Simulation summary

With r²SCAN, we obtain for Ta10Al6B (P-31m) a volume of 16.3 Å³/atom.
With r²SCAN, we obtain for Sr5Ti5O13 (P-1) a volume of 13.1 Å³/atom.